First-principles data

According to HSE06, WMoPt₂ (#47) (remark: doubtful: it includes the strain energy of another functional's geometry) has an energy of formation of -0.2 eV/atom.

According to r2SCAN, VPd₂Pt (#123) (under biaxial strain of -1.6% in the (100) plane) has a density of states within about 0.2 eV of the Fermi level of 0.849 states/eV per atom, a mean Fermi velocity of 2.928 10⁵ m/s, a spin polarisation near the Fermi level of 69.11 %, a largest spin moment on one atom of 1.690 μB, an energy relative to the unstrained cell of 7.175 meV/atom and a mean in-plane stress, positive in tension of -4.937 GPa.

According to r2SCAN, HfFe₅ (#216) (at 5 GPa) has a lattice constant a of 6.776 Å, a density of 9.774 g/cm³ and a mean distance to the nearest neighbour of 2.527 Å.

At the r2SCAN level, Sr2TaNbF14 (Pm) (-1.5% biaxial strain in the (001) plane) (remark: without LO-TO splitting) shows a top optical phonon of 665 cm-1.

According to PBEsol, ZrWCoSi₂ (#119) (under biaxial strain of -3% in the (110) plane) has a lowest optical phonon at the zone centre (negative if imaginary) of 90.56 cm⁻¹.

At the HSE06 level, KSe₄S₄ (#82) shows a calculated band gap of 0.0 eV.

At the EAM (force field) level, TiAu₅ (#65) shows a lowest optical phonon at the zone centre (negative if imaginary) of 65.75 cm⁻¹.

According to r2SCAN, LaAgGa₂Al (#119) has a resistivity times mean free path, ρλ (along c) of 27.04 10⁻¹⁶ Ω m².